DFT results

Task: estimate the HSE result for an Ag3MnSc3S8(01-12) slab (R-3m, rhombohedral) (top layer AgMnScS3 (out of AgMnScS4), then S, from the bulk band edges).
Answer: electron affinity (EA) 5.1 eV

Q: What does DD-RSH-CAM give for the point defect V_N in Hf2ON2 (P1, triclinic) (1a site at (0.74, 0.49, 0.95))?
A: The (-1/0) level relative to the valence band maximum is 3.51 eV and the (-1/0) level's depth below the conduction band minimum is 0.03 eV.